Relaxed structures from a DFT study of a Si vacancy near the interface of Si2N2O on Si(001)

They can include metastable forms and reference structures, such as a clean host or a free molecule. Learned potentials proposed many of the starting structures, and made any amorphous part.

A periodic cell (H8N50O25Si160, charge +4), relaxed in r2SCAN:
243
Lattice="11.5491 0 0 0 11.5491 0 -0.0578 0.2343 28.0609" pbc="T T T"
O 7.354 7.475 0.106
N 11.316 0.23 0.173
N 3.484 3.331 0.36
Si 9.479 3.912 0.701
Si 6.541 11.482 0.651
Si 1.37 0.333 0.885
Si 5.079 3.691 0.918
Si 5.894 7.625 0.856
Si 1.363 7.765 0.896
Si 9.696 0.103 0.973
Si 10.471 7.813 0.985
Si 2.061 4.03 1.125
Si 5.805 1.808 2.139
Si 9.624 5.873 2.084
Si 5.956 9.645 2.113
Si 1.9 9.803 2.05
Si 5.604 5.706 2.203
Si 9.524 2.078 2.261
Si 9.764 9.675 2.26
Si 1.679 2.095 2.427
Si 1.925 5.984 2.371
Si 3.9 9.774 3.374
Si 3.806 1.92 3.498
Si 7.659 5.82 3.452
Si 7.629 2.001 3.601
Si 11.474 5.79 3.598
Si 7.79 9.641 3.565
Si 0.1 9.765 3.617
Si 11.361 2.052 3.746
Si 3.836 5.934 3.685
Si 3.847 0.05 4.903
Si 7.715 0.041 4.929
Si 3.843 3.896 4.887
Si 7.69 3.958 4.924
Si 7.703 7.718 4.917
Si -0.001 7.778 4.923
Si 3.879 7.908 4.916
Si 11.532 0.087 5.025
Si 11.493 3.968 5.061
Si 1.945 0.092 6.303
Si 5.773 0.085 6.265
Si 9.599 0.07 6.344
Si 1.943 3.913 6.282
Si 5.761 3.957 6.26
Si 1.94 7.807 6.27
Si 5.786 7.83 6.293
Si 9.623 7.783 6.299
Si 9.569 3.959 6.362
Si 5.786 2.03 7.617
Si 1.963 5.856 7.615
Si 5.763 5.875 7.638
Si 1.949 2.014 7.657
Si 9.616 2.011 7.682
Si 9.628 5.886 7.705
Si 1.932 9.718 7.66
Si 5.791 9.745 7.668
Si 9.612 9.701 7.696
Si 0.02 2.019 9.006
Si 3.875 2.048 8.991
Si 7.684 2.029 9.015
Si 0.06 5.869 9.01
Si 3.848 5.864 9.015
Si 7.677 5.875 9.027
Si 0.018 9.724 9.029
Si 3.859 9.743 9.024
Si 7.686 9.75 9.054
Si 0.038 0.113 10.382
Si 7.701 0.142 10.41
Si 3.88 0.156 10.364
Si 0.004 3.935 10.371
Si 3.844 3.938 10.395
Si 7.702 3.936 10.39
Si 0.094 7.794 10.374
Si 3.869 7.796 10.351
Si 7.688 7.805 10.366
Si 9.666 7.753 11.628
Si 9.659 0.125 11.724
Si 1.98 0.194 11.745
Si 5.758 7.772 11.729
Si 5.762 0.139 11.771
Si 9.639 3.918 11.753
Si 1.91 3.995 11.762
Si 5.766 3.953 11.754
Si 2.021 7.894 11.793
Si 9.721 9.675 12.93
Si 9.6 5.881 13.038
Si 5.772 9.714 13.039
Si 1.939 5.932 13.103
Si 5.787 5.854 13.117
Si 9.673 2.003 13.162
Si 1.86 2.07 13.207
Si 5.805 2.052 13.206
Si 2.133 9.888 13.151
Si 7.775 9.531 14.194
Si 0.094 9.821 14.273
Si 3.814 2.465 14.415
Si 11.507 6.011 14.376
Si 7.77 1.951 14.547
Si 7.717 5.776 14.465
Si 3.862 5.869 14.473
Si -0.027 2.106 14.689
Si 4.062 9.885 14.666
Si 7.62 11.353 15.568
Si 7.626 7.737 15.725
Si -0.027 7.999 15.661
Si -0.02 4.225 15.849
Si 3.789 7.829 15.776
Si 11.324 11.518 15.845
Si 7.841 3.898 15.907
Si 3.815 4.094 16.127
Si 5.733 10.589 16.719
Si 9.565 8.2 16.924
Si 1.818 7.844 17.089
Si 5.674 8.093 17.085
Si 5.91 3.664 17.213
Si 9.279 11.092 17.187
Si 9.732 4.409 17.348
Si 1.756 4.66 17.336
Si 1.33 11.025 17.493
O 9.298 0.992 17.978
N 1.659 6.303 18.038
N 1.792 9.443 18.009
N 9.093 9.568 18.056
N 6.055 2.16 18.197
H 10.106 3.318 18.272
O 5.334 7.212 18.45
O 1.473 3.49 18.462
Si 9.767 6.56 18.484
Si 6.075 0.459 18.639
N 1.831 0.633 18.603
N 6.295 4.65 18.625
N 8.245 7.13 19.073
Si 1.676 2.214 19.43
Si 8.818 1.425 19.462
Si 6.614 3.2 19.482
Si 5.499 5.925 19.451
Si 8.275 8.817 19.489
N 4.807 11.161 19.539
Si 3.277 0.304 19.702
Si 1.095 6.532 19.712
N 11.005 7.022 19.664
N 7.447 0.437 19.791
Si 1.626 9.41 19.756
N 3.33 2.015 19.901
N 8.217 2.98 19.93
H 7.885 6.642 19.89
O 6.783 9.359 19.886
N 4.096 5.089 20
O 0.045 9.629 20.047
O 10.094 1.129 20.418
N 2.099 7.877 20.353
Si 4.09 3.36 20.645
N 2.486 10.615 20.612
Si 10.811 8.372 20.748
Si 5.478 9.97 20.72
O 5.674 3.028 20.806
N 1.328 5.274 20.781
O 6.272 6.43 20.843
N 0.769 2.463 20.925
N 9.191 8.747 20.952
Si 2.989 5.422 21.254
N 4.712 8.544 21.412
Si 7.455 0.301 21.538
Si 10.802 2.034 21.575
Si 8.399 3.243 21.653
O 10.011 3.468 21.756
Si 1.309 3.868 21.794
Si 3.074 8.089 21.829
N 3.03 3.815 21.861
N 5.982 11.115 21.939
H 7.65 4.416 22.087
Si 5.896 7.417 22.114
O -0.032 8.185 22.196
Si 2.404 10.758 22.297
N 8.669 10.95 22.309
N 8.003 1.737 22.434
N 3.034 6.537 22.523
Si 8.651 9.271 22.493
N 7.132 8.467 22.748
O 3.589 11.731 22.698
O 1.044 11.386 22.843
N 2.599 9.236 22.993
Si 5.114 0.307 23.197
N 10.717 1.392 23.195
Si 9.097 0.69 23.377
N 5.153 2.017 23.37
H 6.029 2.52 23.414
N 0.777 4.236 23.433
N 5.361 6.366 23.471
H 6.719 8.845 23.603
Si 11.085 8.072 23.76
Si 0.78 1.058 23.879
O 7.926 6.051 23.865
N 10.517 6.494 23.938
N 9.714 9.121 23.917
N 2.17 2.097 23.951
Si 3.759 5.944 24.002
Si 3.851 2.581 24.284
N 3.469 4.286 24.431
Si 11.296 5.093 24.418
Si 6.509 5.955 24.618
Si 1.865 3.649 24.66
Si 2.198 9.353 24.653
Si 9.191 5.939 24.822
N 5.391 11.334 24.794
N 0.869 8.222 24.856
H 1.818 10.704 24.942
N 8.501 11.557 24.89
N 9.852 4.345 25.014
H 5.215 10.385 25.1
O 6.526 4.454 25.229
Si 9.183 10.026 25.281
O 0.543 0.692 25.445
N 3.194 6.762 25.417
O 3.458 9.278 25.748
O 6.412 7.096 25.787
N 0.649 5.528 25.871
Si 1.496 6.977 25.873
N 4.108 2.054 25.958
Si 5.399 0.952 26.05
N 6.844 1.938 26.141
O 8.05 9.19 26.112
O 8.904 6.683 26.242
Si 8.243 0.974 26.343
N 9.776 1.731 26.329
N 1.612 3.225 26.335
O 10.376 10.487 26.304
Si 9.745 3.426 26.438
Si 10.956 0.469 26.534
Si 6.858 3.607 26.592
Si 7.683 7.699 26.598
Si 3.548 7.922 26.651
Si 2.928 2.425 27.128
Si 0.777 4.415 27.242
N 8.352 3.872 27.366
N 1.98 7.66 27.395
O 5.438 11.646 27.456
O 5.77 4.208 27.589
H 10.004 8.186 27.637
N 10.774 3.971 27.697
O 2.405 1.014 27.806
O 4.698 8 27.753
N 8.136 0.287 28.012

A periodic cell (H8N50O25Si160, charge -1, net moment 1 μB), relaxed in r2SCAN:
243
Lattice="11.5491 0 0 0 11.5491 0 -0.0578 0.2343 28.0609" pbc="T T T"
O 7.348 7.474 0.082
N 11.331 0.225 0.153
N 3.508 3.324 0.348
Si 9.501 3.906 0.718
Si 6.545 11.488 0.665
Si 1.387 0.329 0.884
Si 5.106 3.691 0.925
Si 5.89 7.625 0.858
Si 1.374 7.759 0.902
Si 9.706 0.096 0.976
Si 10.485 7.801 0.999
Si 2.082 4.016 1.13
Si 1.91 9.804 2.035
Si 5.835 1.814 2.121
Si 9.637 5.862 2.093
Si 5.974 9.643 2.094
Si 5.601 5.706 2.194
Si 9.541 2.059 2.256
Si 9.77 9.676 2.254
Si 1.685 2.081 2.411
Si 1.937 5.973 2.365
Si 3.912 9.76 3.382
Si 3.822 1.922 3.499
Si 7.662 5.813 3.47
Si 7.649 2 3.617
Si 11.493 5.775 3.613
Si 7.799 9.623 3.575
Si 0.108 9.75 3.621
Si 3.841 5.929 3.699
Si 11.38 2.043 3.752
Si 3.85 0.047 4.897
Si 3.857 3.887 4.893
Si 7.708 3.948 4.945
Si 7.705 7.713 4.931
Si 0.007 7.771 4.933
Si 3.886 7.9 4.926
Si 7.724 11.583 4.931
Si 11.537 0.075 5.026
Si 11.505 3.946 5.07
Si 1.952 0.073 6.315
Si 5.78 0.065 6.276
Si 1.954 3.903 6.304
Si 5.765 3.947 6.286
Si 1.949 7.796 6.293
Si 5.788 7.812 6.318
Si 9.631 7.762 6.322
Si 9.594 3.949 6.397
Si 9.61 11.596 6.362
Si 5.786 2.01 7.64
Si 1.973 5.845 7.645
Si 1.955 1.996 7.678
Si 9.623 1.985 7.715
Si 5.761 5.862 7.674
Si 9.651 5.877 7.747
Si 1.935 9.706 7.688
Si 5.786 9.731 7.692
Si 9.619 9.68 7.728
Si 3.873 2.018 9.031
Si 7.682 1.99 9.049
Si 0.034 1.993 9.05
Si 7.69 5.84 9.052
Si 0.086 5.881 9.07
Si 3.847 5.851 9.063
Si 0.031 9.705 9.075
Si 3.861 9.726 9.065
Si 7.687 9.72 9.081
Si 3.856 0.129 10.426
Si 0.016 3.928 10.406
Si 3.836 3.917 10.432
Si 7.679 3.899 10.429
Si 3.873 7.785 10.41
Si 7.708 7.766 10.389
Si 0.057 11.633 10.444
Si 7.671 0.099 10.457
Si 0.165 7.812 10.477
Si 9.649 0.102 11.747
Si 5.79 7.714 11.748
Si 9.688 7.747 11.659
Si 5.749 3.859 11.807
Si 9.631 3.898 11.771
Si 1.902 3.969 11.811
Si 5.733 11.606 11.845
Si 1.981 0.149 11.862
Si 2.107 7.962 11.959
Si 9.729 9.665 12.973
Si 5.758 5.786 13.131
Si 1.971 5.919 13.141
Si 9.604 5.866 13.063
Si 5.681 9.602 13.089
Si 9.655 1.984 13.186
Si 1.878 2.077 13.243
Si 5.702 1.981 13.265
Si 2.333 9.979 13.475
Si 7.726 9.519 14.183
Si 0.122 9.86 14.307
Si -0.03 6.009 14.389
Si 7.721 1.917 14.527
Si 3.869 5.794 14.544
Si 7.7 5.765 14.464
Si 3.741 1.95 14.69
Si 11.511 2.05 14.694
Si 3.75 7.897 15.527
Si 3.512 11.224 15.505
Si 7.581 11.333 15.579
Si 7.585 7.739 15.717
Si -0.016 8.01 15.67
Si 0.001 4.197 15.84
Si 7.826 3.873 15.893
Si 11.354 11.496 15.946
Si 3.797 3.969 16.065
Si 5.642 10.637 16.692
Si 9.545 8.205 16.886
Si 1.898 7.849 17.023
Si 5.566 8.133 16.958
Si 9.291 11.103 17.143
Si 5.877 3.659 17.181
Si 1.76 11.067 17.191
Si 9.739 4.402 17.315
Si 1.808 4.635 17.304
O 9.268 1.011 17.959
N 1.702 6.29 18.008
N 1.901 9.43 17.951
N 9.077 9.571 18.039
N 6.053 2.172 18.212
H 10.096 3.342 18.284
Si 9.761 6.564 18.438
O 5.285 7.252 18.378
N 1.961 0.643 18.524
O 1.49 3.495 18.472
Si 6.093 0.458 18.605
N 6.275 4.671 18.594
N 8.25 7.122 19.077
Si 8.811 1.439 19.436
Si 1.722 2.18 19.37
Si 5.471 5.967 19.373
Si 8.28 8.819 19.449
Si 6.605 3.235 19.462
N 4.836 11.17 19.542
Si 1.109 6.541 19.646
N 11.014 7.031 19.621
Si 1.645 9.438 19.649
Si 3.304 0.316 19.658
N 7.455 0.444 19.793
N 3.355 2.021 19.945
N 8.207 2.994 19.925
H 7.91 6.637 19.901
O 6.798 9.357 19.908
N 4.086 5.118 19.976
O 0.068 9.643 20.006
N 2.094 7.897 20.318
O 10.082 1.146 20.407
Si 4.093 3.391 20.631
N 2.499 10.624 20.576
Si 10.836 8.386 20.692
Si 5.487 9.989 20.7
O 5.684 3.091 20.811
N 1.317 5.301 20.762
O 6.239 6.46 20.793
N 0.785 2.463 20.896
N 9.215 8.767 20.919
Si 2.977 5.452 21.221
N 4.708 8.574 21.407
Si 7.462 0.311 21.521
Si 10.819 2.045 21.543
Si 8.405 3.246 21.634
O 10.018 3.474 21.744
Si 1.314 3.88 21.747
N 3.031 3.853 21.849
Si 3.058 8.111 21.782
N 5.995 11.12 21.942
H 7.671 4.42 22.089
Si 5.89 7.434 22.07
O -0.036 8.185 22.165
Si 2.403 10.764 22.25
N 8.675 10.959 22.3
N 8.005 1.748 22.432
N 3.037 6.563 22.498
Si 8.665 9.276 22.451
N 7.152 8.453 22.72
O 3.591 11.707 22.721
O 1.054 11.404 22.819
N 2.574 9.244 22.961
Si 5.12 0.305 23.189
N 10.725 1.403 23.173
Si 9.104 0.702 23.362
N 5.152 2.018 23.357
H 6.027 2.524 23.362
N 0.784 4.241 23.413
N 5.369 6.372 23.443
H 6.767 8.789 23.605
Si 11.088 8.069 23.724
O 7.937 6.049 23.849
Si 0.786 1.071 23.857
N 2.181 2.106 23.94
N 10.522 6.492 23.923
N 9.72 9.121 23.891
Si 3.762 5.958 23.969
Si 3.858 2.589 24.273
N 3.479 4.298 24.416
Si 11.306 5.091 24.405
Si 1.874 3.66 24.644
Si 6.514 5.964 24.593
Si 2.191 9.351 24.619
Si 9.199 5.936 24.808
N 0.869 8.212 24.829
N 5.409 11.347 24.792
H 1.786 10.69 24.928
N 8.512 11.568 24.879
N 9.861 4.347 25.007
H 5.233 10.4 25.1
O 6.539 4.471 25.226
Si 9.195 10.035 25.255
O 0.546 0.705 25.423
N 3.2 6.771 25.393
O 3.453 9.283 25.716
O 6.424 7.117 25.751
N 4.12 2.064 25.946
N 0.661 5.526 25.856
Si 1.502 6.978 25.858
Si 5.416 0.967 26.048
N 6.86 1.953 26.126
O 8.068 9.192 26.09
O 8.906 6.685 26.224
Si 8.254 0.978 26.349
N 9.789 1.737 26.313
N 1.63 3.235 26.321
O 10.397 10.488 26.267
Si 9.757 3.431 26.439
Si 10.97 0.472 26.528
Si 6.873 3.619 26.592
Si 7.689 7.706 26.584
Si 3.547 7.932 26.634
Si 2.942 2.429 27.129
Si 0.797 4.416 27.243
N 8.367 3.879 27.363
N 1.983 7.664 27.377
O 5.451 11.662 27.448
O 5.783 4.226 27.58
H 10.019 8.171 27.648
N 10.787 3.98 27.686
O 4.706 8.009 27.727
O 2.406 1.01 27.775
N 8.144 0.288 27.991

A periodic cell (H8N50O25Si160, charge -4), relaxed in r2SCAN:
243
Lattice="11.5491 0 0 0 11.5491 0 -0.0578 0.2343 28.0609" pbc="T T T"
O 7.35 7.481 0.09
N 11.325 0.228 0.156
N 3.493 3.318 0.314
Si 9.49 3.918 0.732
Si 6.558 11.491 0.7
Si 1.377 0.326 0.904
Si 5.083 3.674 0.944
Si 5.889 7.627 0.881
Si 1.356 7.761 0.902
Si 9.699 0.106 0.996
Si 10.485 7.812 1.008
Si 2.087 4.018 1.131
Si 1.893 9.807 2.039
Si 5.808 1.803 2.122
Si 9.636 5.874 2.082
Si 5.95 9.653 2.097
Si 5.605 5.697 2.182
Si 9.534 2.08 2.254
Si 9.748 9.685 2.265
Si 1.674 2.094 2.411
Si 1.919 5.984 2.358
Si 7.65 5.847 3.441
Si 3.899 9.775 3.374
Si 3.806 1.961 3.497
Si 7.628 2.022 3.597
Si 11.477 5.819 3.611
Si 7.776 9.65 3.576
Si 0.09 9.768 3.63
Si 11.365 2.067 3.748
Si 3.833 5.951 3.686
Si 3.826 0.072 4.892
Si 7.693 0.065 4.927
Si 3.826 3.917 4.901
Si 7.675 3.985 4.92
Si 7.681 7.738 4.938
Si 3.871 7.924 4.929
Si 11.513 0.106 5.032
Si 11.537 7.799 4.959
Si 11.476 3.985 5.068
Si 1.931 0.11 6.319
Si 5.751 0.102 6.277
Si 1.925 3.951 6.312
Si 5.741 3.989 6.282
Si 1.936 7.831 6.302
Si 5.767 7.848 6.326
Si 9.602 7.809 6.328
Si 9.575 0.09 6.359
Si 9.548 4 6.382
Si 5.751 2.052 7.63
Si 1.923 2.039 7.677
Si 9.582 2.042 7.695
Si 1.938 5.889 7.657
Si 5.733 5.901 7.671
Si 9.596 5.924 7.741
Si 1.913 9.745 7.686
Si 9.576 9.724 7.718
Si 5.75 9.769 7.691
Si -0.013 2.048 9.031
Si 3.846 2.071 9.03
Si 7.648 2.052 9.041
Si 0.027 5.908 9.051
Si 3.823 5.902 9.072
Si 7.637 5.916 9.073
Si -0.01 9.748 9.056
Si 3.832 9.778 9.071
Si 7.651 9.773 9.085
Si 0.005 0.139 10.412
Si 3.837 0.183 10.428
Si 7.635 0.163 10.448
Si -0.002 3.969 10.411
Si 3.818 3.967 10.442
Si 7.654 3.965 10.427
Si 0.063 7.832 10.436
Si 3.832 7.841 10.423
Si 7.601 7.847 10.44
Si 9.608 0.136 11.737
Si 9.61 7.778 11.658
Si 1.922 0.223 11.8
Si 5.722 0.166 11.848
Si 9.611 3.923 11.765
Si 1.887 3.983 11.824
Si 5.739 3.951 11.813
Si 5.687 7.895 11.859
Si 1.984 7.954 11.872
Si 9.602 9.69 12.97
Si 5.733 5.892 13.134
Si 9.576 5.886 13.056
Si 1.943 5.954 13.13
Si 9.649 2.009 13.187
Si 1.93 2.097 13.267
Si 5.671 2.085 13.272
Si 5.514 9.834 13.254
Si 2.071 9.949 13.254
Si 7.628 9.569 14.195
Si -0.01 9.861 14.273
Si 11.497 6.008 14.383
Si 7.71 1.938 14.522
Si 7.682 5.791 14.467
Si 3.849 5.91 14.548
Si 3.776 1.866 14.739
Si -0.021 2.047 14.672
Si 3.681 10.354 15.178
Si 7.635 11.363 15.62
Si 7.6 7.756 15.724
Si 3.783 7.946 15.732
Si 0.001 8.008 15.652
Si 0.003 4.185 15.826
Si 7.817 3.888 15.888
Si 11.425 11.497 15.943
Si 3.808 3.994 16.006
Si 5.735 10.62 16.754
Si 9.574 8.215 16.886
Si 1.886 7.8 17.067
Si 5.666 8.143 17.078
Si 1.896 10.946 17.07
Si 9.363 11.109 17.144
Si 5.874 3.65 17.185
Si 9.741 4.41 17.296
Si 1.828 4.601 17.274
O 9.303 1.01 17.978
N 1.686 6.243 18.022
N 1.876 9.367 17.976
N 9.128 9.576 18.061
N 6.073 2.148 18.22
H 10.083 3.359 18.282
N 2.088 0.585 18.416
O 1.526 3.445 18.444
Si 9.777 6.561 18.428
O 5.345 7.226 18.465
Si 6.132 0.42 18.607
N 6.304 4.642 18.62
N 8.272 7.126 19.081
Si 1.774 2.115 19.308
Si 5.511 5.924 19.42
Si 8.831 1.414 19.451
Si 6.626 3.198 19.468
Si 8.317 8.821 19.455
Si 3.349 0.268 19.622
N 11.026 7.01 19.636
N 4.88 11.129 19.57
Si 1.116 6.507 19.654
Si 1.647 9.413 19.658
N 7.479 0.429 19.821
N 3.381 1.973 19.944
N 8.229 2.969 19.941
H 7.932 6.644 19.907
N 4.114 5.083 20.001
O 6.841 9.333 19.963
O 0.08 9.628 20.05
N 2.104 7.868 20.332
O 10.096 1.102 20.425
Si 4.111 3.345 20.635
N 2.506 10.613 20.563
Si 10.853 8.357 20.711
Si 5.52 9.966 20.726
O 5.704 3.051 20.821
N 1.335 5.261 20.763
O 6.278 6.413 20.843
N 0.811 2.412 20.864
N 9.236 8.743 20.939
Si 2.992 5.411 21.233
N 4.731 8.545 21.425
Si 7.482 0.296 21.541
Si 10.853 2.006 21.537
Si 8.436 3.221 21.643
O 10.053 3.439 21.739
Si 1.33 3.828 21.73
Si 3.075 8.077 21.784
N 3.044 3.809 21.851
N 6.021 11.098 21.972
H 7.716 4.401 22.104
Si 5.913 7.411 22.097
O -0.016 8.15 22.18
Si 2.42 10.742 22.238
N 8.698 10.941 22.311
N 8.027 1.733 22.453
N 3.052 6.529 22.505
Si 8.684 9.258 22.464
N 7.175 8.43 22.749
O 3.609 11.672 22.729
O 1.073 11.379 22.818
N 2.584 9.219 22.952
Si 5.134 0.284 23.207
N 10.748 1.377 23.173
Si 9.125 0.683 23.374
N 5.155 1.998 23.364
H 6.032 2.5 23.387
N 0.789 4.209 23.398
N 5.378 6.356 23.465
H 6.809 8.742 23.65
Si 11.101 8.047 23.735
Si 0.801 1.041 23.864
N 2.188 2.08 23.939
O 7.943 6.02 23.866
N 10.527 6.472 23.924
N 9.739 9.106 23.902
Si 3.771 5.934 23.982
Si 3.861 2.564 24.286
N 3.479 4.274 24.418
Si 11.316 5.067 24.395
Si 1.869 3.636 24.645
Si 6.521 5.942 24.614
Si 2.204 9.326 24.612
Si 9.211 5.917 24.82
N 0.886 8.188 24.829
N 5.417 11.33 24.81
H 1.798 10.664 24.922
N 8.523 11.55 24.881
N 9.871 4.329 25.001
H 5.244 10.382 25.117
O 6.523 4.448 25.233
Si 9.207 10.021 25.265
O 0.551 0.67 25.424
N 3.215 6.751 25.4
O 3.469 9.26 25.702
N 0.679 5.502 25.839
O 6.441 7.097 25.766
Si 1.518 6.955 25.866
N 4.115 2.036 25.951
Si 5.421 0.951 26.069
N 6.863 1.938 26.114
O 8.071 9.174 26.079
O 8.921 6.675 26.23
N 9.796 1.727 26.293
N 1.609 3.203 26.31
O 10.408 10.473 26.271
Si 8.26 0.968 26.353
Si 9.757 3.419 26.442
Si 10.974 0.463 26.539
Si 6.868 3.598 26.605
Si 7.703 7.694 26.603
Si 3.556 7.92 26.643
Si 2.929 2.41 27.131
Si 0.796 4.397 27.248
N 8.366 3.871 27.348
N 1.993 7.656 27.375
O 5.468 11.655 27.464
O 5.771 4.187 27.588
N 10.779 3.982 27.681
O 4.725 8.012 27.716
H 9.992 8.21 27.665
O 2.39 0.994 27.774
N 8.154 0.287 27.983

A periodic cell (H8N50O25Si160, charge -3, net moment 1 μB), relaxed in r2SCAN:
243
Lattice="11.5491 0 0 0 11.5491 0 -0.0578 0.2343 28.0609" pbc="T T T"
O 7.35 7.48 0.093
N 11.325 0.229 0.158
N 3.496 3.326 0.328
Si 9.493 3.915 0.725
Si 6.55 11.492 0.689
Si 1.378 0.333 0.901
Si 5.089 3.685 0.937
Si 5.888 7.631 0.872
Si 1.361 7.765 0.901
Si 9.7 0.107 0.99
Si 10.481 7.815 1.005
Si 2.08 4.023 1.128
Si 1.896 9.812 2.04
Si 5.813 1.813 2.122
Si 9.63 5.876 2.084
Si 5.955 9.654 2.098
Si 5.596 5.707 2.187
Si 9.532 2.078 2.256
Si 9.753 9.688 2.264
Si 1.672 2.098 2.414
Si 1.92 5.985 2.36
Si 7.648 5.844 3.45
Si 3.899 9.778 3.379
Si 3.806 1.955 3.499
Si 7.629 2.023 3.605
Si 11.477 5.811 3.612
Si 7.78 9.649 3.578
Si 0.093 9.772 3.629
Si 3.83 5.952 3.691
Si 11.364 2.072 3.754
Si 3.828 0.073 4.895
Si 7.697 0.064 4.929
Si 3.829 3.917 4.898
Si 7.677 3.982 4.926
Si 7.682 7.738 4.934
Si -0.011 7.798 4.948
Si 3.869 7.924 4.928
Si 11.514 0.106 5.031
Si 11.476 3.986 5.073
Si 1.931 0.11 6.319
Si 5.754 0.101 6.277
Si 1.928 3.948 6.31
Si 5.742 3.987 6.283
Si 1.933 7.83 6.299
Si 5.768 7.847 6.322
Si 9.604 7.805 6.323
Si 9.579 0.089 6.36
Si 9.548 4 6.387
Si 5.756 2.051 7.633
Si 1.927 2.038 7.678
Si 9.584 2.04 7.698
Si 1.944 5.887 7.656
Si 5.733 5.899 7.673
Si 9.596 5.925 7.746
Si 1.911 9.743 7.687
Si 9.579 9.722 7.72
Si 5.755 9.767 7.691
Si -0.01 2.046 9.031
Si 3.849 2.068 9.031
Si 7.651 2.05 9.043
Si 0.031 5.905 9.05
Si 3.826 5.899 9.073
Si 7.638 5.917 9.076
Si -0.008 9.746 9.058
Si 3.834 9.774 9.069
Si 7.653 9.772 9.086
Si 0.007 0.138 10.412
Si 3.841 0.179 10.426
Si 7.637 0.162 10.449
Si 0.001 3.967 10.409
Si 3.821 3.965 10.441
Si 7.656 3.964 10.426
Si 0.068 7.828 10.434
Si 3.835 7.839 10.422
Si 7.603 7.848 10.441
Si 9.611 0.135 11.738
Si 9.614 7.775 11.655
Si 1.925 0.22 11.8
Si 5.742 3.948 11.814
Si 9.613 3.922 11.765
Si 1.889 3.982 11.824
Si 5.723 0.162 11.85
Si 5.687 7.895 11.862
Si 1.99 7.952 11.873
Si 9.608 9.687 12.968
Si 5.735 5.89 13.135
Si 9.578 5.885 13.055
Si 1.946 5.952 13.131
Si 9.65 2.008 13.187
Si 1.931 2.095 13.265
Si 5.672 2.082 13.273
Si 5.516 9.832 13.259
Si 2.077 9.949 13.258
Si 7.634 9.563 14.191
Si -0.007 9.86 14.272
Si 11.498 6.008 14.382
Si 7.711 1.936 14.522
Si 7.684 5.787 14.466
Si 3.852 5.908 14.547
Si 3.775 1.866 14.738
Si -0.019 2.047 14.67
Si 3.683 10.351 15.192
Si 7.639 11.358 15.615
Si 7.604 7.753 15.722
Si 3.784 7.943 15.734
Si 0.002 8.008 15.652
Si 0.003 4.185 15.825
Si 7.817 3.885 15.889
Si 11.426 11.497 15.941
Si 3.807 3.993 16.006
Si 5.739 10.614 16.75
Si 9.575 8.213 16.886
Si 1.886 7.798 17.069
Si 5.668 8.136 17.077
Si 1.893 10.945 17.074
Si 9.364 11.107 17.145
Si 5.874 3.649 17.186
Si 9.741 4.407 17.297
Si 1.826 4.6 17.276
O 9.304 1.008 17.976
N 1.684 6.241 18.021
N 1.874 9.366 17.975
N 9.128 9.574 18.057
N 6.073 2.146 18.217
H 10.082 3.353 18.278
N 2.086 0.584 18.415
O 1.519 3.442 18.44
Si 9.776 6.559 18.429
O 5.346 7.223 18.464
Si 6.131 0.42 18.606
N 6.302 4.64 18.619
N 8.271 7.125 19.077
Si 1.771 2.114 19.308
Si 8.831 1.413 19.449
Si 5.51 5.922 19.421
Si 6.625 3.196 19.468
Si 8.315 8.819 19.454
Si 3.348 0.267 19.621
N 11.025 7.008 19.636
N 4.878 11.128 19.564
Si 1.115 6.506 19.655
Si 1.645 9.412 19.658
N 7.478 0.427 19.817
N 3.379 1.974 19.94
N 8.229 2.968 19.939
H 7.929 6.643 19.902
N 4.113 5.082 20.002
O 6.839 9.333 19.957
O 0.078 9.627 20.047
N 2.102 7.867 20.331
O 10.094 1.1 20.425
Si 4.109 3.344 20.634
N 2.505 10.613 20.562
Si 10.851 8.357 20.709
Si 5.518 9.965 20.722
O 5.702 3.048 20.82
N 1.334 5.259 20.763
O 6.277 6.412 20.843
N 0.81 2.41 20.864
N 9.234 8.742 20.938
Si 2.991 5.41 21.234
N 4.73 8.544 21.423
Si 7.48 0.296 21.538
Si 10.851 2.004 21.536
Si 8.436 3.222 21.641
O 10.053 3.438 21.74
Si 1.329 3.827 21.729
Si 3.074 8.077 21.782
N 3.043 3.807 21.852
N 6.019 11.098 21.968
H 7.716 4.402 22.102
Si 5.911 7.411 22.095
O -0.018 8.15 22.179
Si 2.419 10.744 22.236
N 8.694 10.94 22.313
N 8.025 1.733 22.451
N 3.049 6.529 22.505
Si 8.681 9.258 22.463
N 7.171 8.432 22.747
O 3.606 11.676 22.728
O 1.072 11.379 22.818
N 2.584 9.22 22.951
Si 5.132 0.284 23.203
N 10.746 1.377 23.175
Si 9.123 0.684 23.372
N 5.159 1.996 23.368
H 6.034 2.503 23.374
N 0.789 4.208 23.401
N 5.376 6.359 23.467
H 6.795 8.761 23.637
Si 11.099 8.048 23.734
Si 0.8 1.041 23.863
N 2.19 2.078 23.945
O 7.942 6.026 23.869
N 10.527 6.473 23.926
N 9.737 9.106 23.903
Si 3.769 5.936 23.981
Si 3.863 2.567 24.283
N 3.48 4.275 24.419
Si 11.314 5.068 24.394
Si 1.873 3.635 24.641
Si 6.52 5.944 24.613
Si 2.203 9.33 24.609
Si 9.21 5.92 24.822
N 0.883 8.193 24.83
N 5.411 11.331 24.809
H 1.799 10.668 24.921
N 8.522 11.551 24.884
N 9.87 4.33 25.005
H 5.231 10.385 25.118
O 6.527 4.447 25.231
Si 9.206 10.021 25.265
O 0.55 0.674 25.427
N 3.21 6.75 25.404
O 3.466 9.262 25.702
N 0.67 5.509 25.845
O 6.438 7.093 25.773
Si 1.512 6.96 25.864
N 4.118 2.045 25.954
Si 5.418 0.953 26.064
N 6.862 1.938 26.122
O 8.071 9.175 26.085
O 8.921 6.674 26.235
N 9.794 1.726 26.303
N 1.616 3.212 26.314
O 10.403 10.473 26.278
Si 8.258 0.967 26.353
Si 9.758 3.419 26.442
Si 10.973 0.462 26.537
Si 6.869 3.601 26.602
Si 7.701 7.693 26.601
Si 3.553 7.921 26.639
Si 2.934 2.42 27.132
Si 0.795 4.403 27.243
N 8.367 3.871 27.354
N 1.989 7.66 27.377
O 5.459 11.655 27.461
O 5.778 4.203 27.587
N 10.782 3.979 27.684
O 4.718 8.015 27.72
H 9.998 8.205 27.66
O 2.396 1.004 27.782
N 8.148 0.287 27.99
